Simulation summary

Compound; Space group; Case; Method; Remark; Result
MoHf₇O₁₆; P1, no. 1; -; r2SCAN; -; formation enthalpy -3.54 eV per atom
Fe2Co3Ga; P-3m1; -; r2SCAN; -; mean atomic volume 11.4 Å^3/atom
Cu2Cd3P10; R3m; -; r2SCAN; -; incompressibility 72 GPa
MgSnAs₂O₈; C2/m, no. 12; -; HSE06; -; HSE06 minimum same-k energy spacing from the lowest conduction band to the next near the conduction band minimum (up to 5 eV) 2.92 eV
Al₅GaFe₆; C2/m, no. 12; -; r2SCAN; -; "max. atomic moment 2.42 μB; magnetic polarization J 0.00 T; magnitude of the spin polarization at the Fermi level 0.00 %"
KPN2; I-42d; (100) surface; r2SCAN+rVV10; -; specific surface energy 1.50 J m-2
BiLa₂; I4/mmm, no. 139; -; r2SCAN; -; "theoretical density 7.81 g/cm3; ΔE vs. competing phases -31 meV atom⁻¹; cohesive energy per atom 4.30 eV per atom; total DOS at the Fermi energy 0.78 per eV per atom"
ZnZr₂N; Cmcm, no. 63; -; r2SCAN; -; "elongation of the Wulff shape 1.05; flatness of the Wulff polyhedron 1.077; percentage area of the main crystallographic form in the equilibrium habit 33 %; average surface energy γ_avg of the Wulff particle 1.77 J m-2; energy of formation for a particle 5 nanometres in size -0.926 eV per atom; equilibrium crystal shape (ECS) sphericity Ψ 0.92"
scheelite WSrO₄; I4₁/a, no. 88; -; r2SCAN+rVV10; -; E_surf of the energetically most favourable (001) termination 0.693 J m-2
MgCu₂SiTe₃S; Cm, no. 8; (110)-oriented surface; r2SCAN; -; specific surface energy 0.40 J m-2
Sc₃BiS₆; P2₁/m, no. 11; (102)-oriented surface; r2SCAN+rVV10; -; specific surface energy 0.63 J m-2
Mg2CdSe3; I-4m2; -; r2SCAN+rVV10; -; "shear modulus G 16 GPa; E 44 GPa"
Zn₂PdSc; Fm3̄m, no. 225; -; r2SCAN; -; "shear modulus G 35.5 GPa; E 96.9 GPa"
Y12Co5Bi; Immm; -; r2SCAN; the magnetic order is undecided; "max. atomic moment 1.52 μB; magnetic polarization J 0.00 T; magnitude of the spin polarization at the Fermi level 0.00 %; lowest energy among non-FM spin configurations, referenced to FM -9 meV per magnetic atom"
Tm2Ni2In; Cmmm; (111) surface, sites: 2; the study of adsorption in the RPA (on RPBE's orbitals and structures); -; RPA energy of atop CO relative to its most stable non-atop site 0.04 eV
BiAg₃Se₄; C2/m, no. 12; (201)-oriented surface; r2SCAN; -; E_vac − EF 5.24 eV
Ir₂Sc₂O₇; Fd3̄m, no. 227; -; r2SCAN; -; incompressibility 228 GPa
DyMg₄O₁₀B₃; Cm, no. 8; (010)-oriented surface; HSE06, as a correction to r2SCAN+rVV10; "from the mean of two faces 1.0 eV apart; a learned potential puts a cut that couldn't be used 0.33 J/m² lower; the crystal distorts in a learned potential; 4f levels left out"; "ionization potential from the HSE06 hybrid functional 7.92 eV; EA (HSE06) 1.94 eV"
InAsO3; Pnma; -; r2SCAN; -; mean atomic volume 12.5 Å^3/atom
InGa7O12; P-1; -; r2SCAN for the defects, against the other code's G0W0 band edges; -; p-type Fermi-level pinning energy relative to the G₀W₀ valence band maximum 1.53 eV
Sr8Cr7TeO32; P1; (111) surface, no spin; r2SCAN; -; specific surface energy 0.36 J m-2
Au₃Sb; Pmmn, no. 59; -; r2SCAN; -; computed band gap 0.00 eV
Ga₂Pt₂Mg; P3̄m1, no. 164; (101̄0)-oriented surface; r2SCAN; -; specific surface energy 1.15 J m-2
ZnCu₄Ni₃; C2/m, no. 12; -; r2SCAN; -; formation enthalpy -0.02 eV per atom
InBiS₂; P2₁/m, no. 11; neutral Bi vacancy (VBi); r2SCAN+rVV10; -; vacancy-induced Δμ_tot 0.00 μB
ZrHf₂N₄; I4̄2d, no. 122; -; r2SCAN; -; formation enthalpy -1.77 eV per atom
Ti₄Zr₁₂PbBa₁₅O₄₈; R3m, no. 160; -; r2SCANh; -; "computed Eg^SOC 4.12 eV; theoretical density 6.28 g/cm3; ΔE vs. competing phases 12 meV atom⁻¹"
Y₂LiSi₂; P4/mbm, no. 127; (110)-oriented surface; r2SCAN; -; specific surface energy 1.25 J m-2
Ta₄Ti₃Ra₂O₁₈; P2₁/c, no. 14; -; HSE06; -; computed direct band gap 4.61 eV
MgPdIn3; I4mm; -; r2SCAN+rVV10; -; mean atomic volume 21.3 Å^3/atom
Nd3IrSi2; Pnma; -; r2SCAN; -; mean atomic volume 24.7 Å^3/atom
Zr2CoNi; Fm-3m; (111) surface; r2SCAN; -; specific surface energy 1.92 J m-2